DFT results

Formula  Space group  System  Functional  Vacuum work function [eV]
Ni₂AlAs(010) surface  Pmc2₁, #26  5.6 Å film  DFT (PBEsol)  4.58
IrCuGe₂(010) surface  Pnnm, #58  6.6 Å film  DFT (PBEsol)  4.48